Calculated properties

a-HfO<sub>2</sub>/a-Al<sub>2</sub>O<sub>3</sub> stack, O atom (bonded to 1 Al at 1.74 Å and 2 Hf at 2.09 to 2.35 Å; 3.0 Å from the defect's centre; 0.2 Å into the amorphous HfO2 from the interface) at an O vacancy with added H (charge +1; 0.5 Å into the amorphous HfO2 from the interface) in a stack by HSE06 hybrid DFT (remark: one small model of the interface; includes a wider rearrangement of the stack; atoms move off their sites) => ground-state IAO charge of O -0.86 e
N2O adsorbed on Mo(110) precovered with 2.7 CH2CHCH2 per nm², 1.12 nm² cell by rev-vdW-DF2 (remark: this method missed its lab check on clean surfaces; an adsorbed state may be short-lived; it may split as it lands) => adsorption energy E<sub>ads</sub> (negative = bound) -3.17 eV
Pca2_1 ZrO<sub>2</sub> (001) slab in vacuum (2 cation layers), polar c axis, coverage of 2 H<sub>2</sub>O per 27 Å² on each face by HSE06 on r2SCAN+rVV10 geometries (remark: not checked against measurements; it may have no barrier to the lower form; sensitive to the arrangement of H; only metastable; the k-mesh can miss a band edge) => electron affinity (EA) based on the bulk conduction band edge, on the face with positive polarisation charge 0.94 eV, electron affinity from the bulk CBM at the negative polar surface 1.25 eV
W2N in I41/amd, interstitial Co by r2SCAN meta-GGA (remark: not checked against measurements; the host's order may not be its lowest; the ideal crystal is unstable in this method; a lower, disordered structure isn't counted) => solution energy of Co relative to bulk Co 3.64 eV